vanadium silicide (VSi2) (P6222), free-standing (10-11) slab, 0.41 nm thick,, [11-2-3] transport at 300 K, 9-atomic-layer slab with two Si-terminated surfaces, each cleaved 0.60 Å above the underlying Si layer
functional: DFT-r2SCAN
remark: not checked against measurements; magnetic here, unlike the bulk, perhaps spuriously
ballistic conductance divided by width (Gb/W): 1.36 G₀/nm
specific ballistic conductance Gb/A: 0.259 ×10¹⁵ S/m²
ratio of ballistic conductance per cross-sectional area to that of the bulk: 0.591
relative conductivity σ/σ_bulk (constant-τ approximation, same τ for both): 0.380
G↑/(G↑ + G↓) in the ballistic limit (↑ = majority spin): 29 %

NH2 adsorbed on Ru(0001) precovered with 1.3 cod per nm², 1.59 nm² cell, cod: 1,5-cyclooctadiene
functional: rev-vdW-DF2
closest N(ads)–Ru(surf) contact: 2.11 angstrom
intra-adsorbate N–H bond length: 1.02 angstrom

the aqueous cleavage of the Si-N bond of SiF3-NHSiH3 (a cluster model of silicon nitride) by water, 2 further explicit waters, in pure water, associative path
functional: ωB97M-V/C-PCM//B3LYP-D4
remark: this method missed its lab check; ωB97M-V's Si-N barriers are far below those from measured etch rates
Gibbs free energy of activation ΔG‡ at 25 °C for the greatest climb from the reactants or any previously reached minimum: 47.8 kJ mol⁻¹
lg(k/s⁻¹) per bond from Eyring theory in pure H2O at 25 °C: 4.4

the aqueous cleavage of the Si-Br bond of Si(SiH3)3-Br (a cluster model of silicon after a halogen's etch) by water (helped by F⁻), 3 further explicit waters, etchant at 1 mol/L, associative path
functional: PBE0-D3(BJ)/SMD//B3LYP-D4
remark: this method missed its lab check; rough, as its top isn't a saddle
Gibbs free energy of activation ΔG‡ at 25 °C for the greatest climb from the reactants or any previously reached minimum: 29.2 kJ mol⁻¹
log₁₀(k_TST/s⁻¹) per bond (25 °C, [etchant] = 1 M): 7.7

amorphous GaZnO_x (Ga/Zn = 1/2), H atom (of a hydroxyl; nearest O at 0.969 and 2.35 Å; its O has Zn at 1.94 Å (which has 4 O), Zn at 2.05 Å (4 O), Zn at 2.25 Å (3 O)) at interstitial H (charge -1; as a hydroxyl; nearest metals Zn at 2.3 Å, Zn at 2.4 Å, Zn at 2.4 Å, Zn at 2.7 Å and Ga at 2.9 Å)
functional: HSE06 on r²SCAN geometries
remark: such values missed their lab check, which had only other elements; a learned potential made the glass; it may ionize in a larger cell; metals trap two of the electrons, and in HSE06 such forms are almost never as stable as charge +1; includes a lasting rearrangement of the glass
²H NMR quadrupolar coupling parameter C_Q: 0.293 MHz
asymmetry parameter of the nuclear quadrupole interaction: 0.06

reaction Ru(Me-amd)2(CO)2* → Ru(Me-amd)2(CO)* + CO* on Al-terminated RuAl(100) precovered with 2.5 CH3 per nm², 1.61 nm² cell, Me-amd: N,N'-dimethylacetamidinate
functional: rev-vdW-DF2
remark: the barrier may be far too high, as the path may not begin at the reactant's lowest pose; the saddle has no imaginary mode on a rigid slab; DFT didn't follow the whole path
dTS(Ru-C), breaking bond: 2.29 angstrom
Bader charge on the adsorbate in the transition state (net): -2.10 e
ΔZPE‡ (forward): -0.06 eV

gaseous MnI, name: manganese monoiodide
functional: binary-encounter-Bethe (BEB) theory on G0W0 levels//ωB97X-D3(BJ)
remark: not checked against measurements
k_ion (Maxwellian electrons, kBT = 2 eV): 9.3e-16 m³/s
k_ion (Maxwellian electrons, kBT = 3 eV): 5.5e-15 m³/s
k_ion (Maxwellian electrons, kBT = 5 eV): 2.6e-14 m³/s
k_ion (Maxwellian electrons, kBT = 10 eV): 9.9e-14 m³/s

hydroxylated monoclinic ZrO2(-111), with 2.3 terminal OH, 2.3 bridging OH and 2.3 H2O per nm², etch step HF(g) → F (on 1 Zr) + H (on 1 O) (HF splitting its H-F bond, starting over Zr and O), 1.33 nm² cell
functional: RPBE//r²SCAN+rVV10
remark: not checked against measurements
reactant adsorption energy (negative if bound): -0.34 eV
E(product) − E(separated reactants): -0.88 eV
lowest-energy-product ΔE for the same dissociation, from separated reactants, bonding may differ from the equation: -0.93 eV

CuAu-type InGaAs2, complex formed by a carbon-on-arsenic substitution and a carbon-on-arsenic substitution, ordered alloy, lowest-energy configuration for each charge state
functional: DFT-HSE06
remark: the pair may not be bound; a charge isn't stable at this strain; not checked against measurements
(+2/-2) charge transition level above the VBM at +1.5% hydrostatic volume change: 0.556 eV
ε(+2/-2) − E_VBM at +2% biaxial (001) strain: 0.626 eV

amorphous InZnO_x (In/Zn = 1/5), In atom (bonded to 4 O; 3.79 Å from the defect) at interstitial H (charge -1; as a hydroxyl; nearest metals Zn at 2.5 Å, Zn at 2.5 Å, Zn at 2.6 Å, Zn at 2.7 Å and In at 2.9 Å)
functional: LAK on r²SCAN geometries
remark: such values missed their lab check, which had only other elements; a learned potential made the glass; it may ionize in a larger cell; metals trap two of the electrons, and in HSE06 such forms are almost never as stable as charge +1; includes a lasting rearrangement of the glass
C_Q (e²qQ/h) of ¹¹⁵In: -203 MHz

Al(C2H5)I* → Al(C2H5)* + I* on θ-CuAl2(101) (Al/Cu-terminated)
functional: r²SCAN+rVV10//rev-vdW-DF2
remark: this method puts whole depositions too far uphill
ΔrE for separately adsorbed species: -0.27 eV

an O vacancy holding one H in amorphous In-La oxide (In:La = 5:1), 5 sampled sites that can trap electrons, Fermi level at the conduction band minimum
functional: DFT-r2SCAN
remark: a learned potential made the glass; not checked against measurements
fraction of sites with stable charge state +1: 100 %

wurtzite BeO (P63mc), interstitial nitrogen, defect charge -1, concentration 1e20 cm⁻³, carrier-phonon scattering not included
functional: PBEsol (partly with r²SCAN force constants) + T-matrix and Boltzmann transport
remark: the same calculation in r2SCAN missed its lab check on dopants that give free carriers; the defect's scattering is probably a little low
⟨τph-def⁻¹⟩ at 3 THz: 3.1 ns⁻¹
⟨τph-def⁻¹⟩ at 4 THz: 13 ns⁻¹
⟨τph-def⁻¹⟩ at 6 THz: 260 ns⁻¹
⟨τph-def⁻¹⟩ at 8 THz: 150 ns⁻¹
⟨τph-def⁻¹⟩ at 12 THz: 130 ns⁻¹
⟨τph-def⁻¹⟩ at 16 THz: 110 ns⁻¹

amorphous InGaO_x (In/Ga = 1/5), O atom (bonded to 1 In and 2 Ga; to 2 Ga without the defect; 2.67 Å from the defect) at interstitial H (charge -1; as H on metal; nearest metals In at 1.7 Å, Ga at 2.3 Å, Ga at 2.7 Å, Ga at 2.9 Å and Ga at 3.0 Å)
functional: DFT-r2SCAN
remark: such values missed their lab check; a learned potential made the glass; usually not the lowest form at this charge; includes a lasting rearrangement of the glass
¹⁷O NMR quadrupolar coupling parameter C_Q: 5.28 MHz
asymmetry parameter of the nuclear quadrupole interaction: 0.26

monoclinic Ga2O3, complex formed by a calcium-on-gallium substitution and a silicon-on-gallium substitution, charge state 0, on 6-fold and 4-fold coordinated Ga sites, C1 symmetry
functional: DFT-r2SCAN
average distance between the defect Si atom and 4 neighboring O atoms: 1.643 angstrom
total magnetic moment (spin contribution): 0 Bohr magnetons

otherwise unpassivated InN(11-20) surface, reaction H2(g) + CH3* → H* + CH4(g) (exchange with a surface group; the molecule's H atom bonds to the surface group's C atom, and the rest of the molecule stays on the surface) at a surface In atom, H adsorbed on a neighbouring N atom, 1.40 nm² slab cell
functional: r²SCAN+rVV10
remark: not checked against measurements
adsorption energy before reaction (negative if bound): -0.14 eV
overall reaction energy, from separated reactants to separated products: 0.07 eV
reaction energy ΔE, separated reactants → adsorbed products (before desorption): -0.29 eV
energy required to desorb the gaseous product: 0.36 eV

bilayer of α-In2Se3-type In2Te3 (fourfold side down) on α-In2Se3-type In2Te3 (fourfold side up) in AcBbA BaAcB stacking, sites labeled bottom to top, uppercase for anions and lowercase for cations
functional: rev-vdW-DF2
remark: not checked against measurements; rough, as the fitted sliding curve is poor
interlayer shear mode frequency in the rigid-layer approximation: 9.9 cm⁻¹

Co/Ta(110) (single adatom, 3% biaxial compression)
functional: RPBE
remark: the same calculation in r2SCAN+rVV10 missed its lab check on metal adatoms; functionals disagree on its spin
adsorption energy relative to the free atom (negative = bound): -4.394 eV

bulk solid FeCl2 (C2/m), etch reaction FeCl2(s) + pyridine(g) → FeCl2(py)(g) (py = pyridine)
functional: r²SCAN+rVV10
overall reaction energy, normalised to the number of atoms removed: 0.67 eV

clean rhodium (111) surface, ordered monolayer of the thiol C2H6S (R-SH → RS* + ½ H2, R = ethyl), 5.36 molecules/nm², 1 per cell
functional: r²SCAN+rVV10 on rev-vdW-DF2 geometries
remark: this kind of calculation missed its lab check; such changes were mostly too negative
overlayer-induced change in work function ΔW: -1.82 eV

α-cristobalite SiO2(101) with 4.9 F per nm², N atom (in C9H17N2Zr; bonded to 2 C and Zr; one of 2 alike) of reacted ZrCp(NMe2)3 (split into C9H17FN2Zr (with F from the slab, with no bond to the surface) and C2H6N (on Si)), coverage 0.61 per nm²
functional: HSE06 ΔSCF on r²SCAN+rVV10 geometries
remark: not checked against measurements; other products may be lower
N 1s BE shift relative to the average over 3 N atoms with 2 C and one Zr neighbor in free ZrCp(NMe2)3 molecules: 0.54 eV

HfSiO4 (I41/amd), F on O's site next to P on Si's site, charge +1, spin 1/2, about Cs symmetry, nucleus: O with 1 P at 1.54 Å and 2 Hf at 2.20 to 2.41 Å, 1.54 Å from the atom with the most spin, mean of 2 alike
functional: PBEsol on HSE06 geometries
remark: this charge is never the stable one
isotropic ¹⁷O HFCC: -34.0 MHz
¹⁷O dipolar hyperfine coupling T (A∥ = a_iso + 2T): -15.2 MHz
eQV_zz/h at the ¹⁷O nucleus: -4.88 MHz
local spin population from Voronoi analysis: 0.089 electrons

sapphire (Al2O3), interstitial carbon, charge state -2
functional: DFT-HSE06
shortest C–O interatomic distance: 1.50 angstrom
C–O stretching force constant for the nearest O atom: 21.2 eV/Å²
shortest C–Al interatomic distance: 1.87 angstrom
C–Al stretching force constant for the nearest Al atom: 16.3 eV/Å²
2nd shortest C-Al interatomic distance around C: 1.95 angstrom
C–Al stretching force constant for the 2nd nearest Al atom: 10.2 eV/Å²

3C-SiC (F-43m), Y on Si's site, neutral, 1 unpaired electron, 1e20 defects/cm³
functional: HSE06 (partly with r²SCAN force constants) + T-matrix and Boltzmann transport
remark: the same calculation in r2SCAN missed its lab check; leaves out scattering by the defect's spin or reorientation; may not be converged in the phonon mesh; from a small supercell, whose images affect the defect strongly
lattice thermal conductivity κL at 200 K: 238 W m⁻¹ K⁻¹
lattice thermal conductivity κL at 400 K: 157 W m⁻¹ K⁻¹
lattice thermal conductivity κL at 600 K: 118 W m⁻¹ K⁻¹